[rSCAN] orthorhombic WMo2Si6(001) slab (space group C222), slab thickness = 6.6 Å: work function = 4.30 eV
[DFT-PBEsol] monoclinic ordered AgAsS1.5Te1.5 (space group Cm): lattice constant a = 11.59 Å, lattice constant b = 7.558 Å, lattice constant c = 6.443 Å, density = 5.718 g/cm³, mean distance to the nearest neighbour = 2.419 Å, β of the conventional cell = 119.6 °
[DFT (LDA)] tetragonal MoGeSi (space group I4mm) (remark: doubtful: it includes the strain energy of another functional's geometry): formation energy = -0.37 eV per atom
[DFT-PBE] wurtzite InN (space group P63mc), (10-10) surface, 12.4 Å film: ionization energy = 5.13 eV
[DFT-PBEsol] Ga2NP (space group P3m1), Ge substituting for P, 1 in 9: substitution energy = 1.52 eV
[DFT-PBEsol] Hf5TiC6 (space group C2/m), (100) surface, 9.7 Å film: work function = 3.49 eV
[r2SCAN+SOC] tetragonal ordered Hf1.5Ti0.5CN (space group P4mm), fluorine at the nitrogen position (next to 2 Hf and 4 Ti), 1 out of 8 (remark: doubtful: it includes the strain energy of another functional's geometry): substitution energy = -0.89 eV
[DFT-PBEsol] rhombohedral Ca2Si3C (space group R32): density of states within about 0.4 eV of the Fermi level = 0.299 states/eV per atom
[WC] orthorhombic AgCuCd (space group Imma): density of states within about 0.4 eV of the Fermi level = 0.342 states/eV per atom
[DFT-PBE] cubic Ag3HgLi12 (space group Pm-3m): volume = 16.9 Å³ per atom
[vdW-DF-C09] W2Mo2Se5Te3 (space group P3m1), neutral Cu interstitial, 36-atom cell, from the pure elements (remark: doubtful: it includes the strain energy of another functional's geometry): formation energy = 2.05 eV
[DFT-PBEsol] orthorhombic lithium gallium disulfide (space group Pmn21): lattice constant a = 3.803 Å, lattice constant b = 7.950 Å, lattice constant c = 5.362 Å, density = 2.884 g/cm³, mean distance to the nearest neighbour = 2.261 Å, shortest distance between two atoms = 2.180 Å; vs experiment: LiGaS2 (Pna21): density = 2.94 g/cm³ (calculated X-ray density)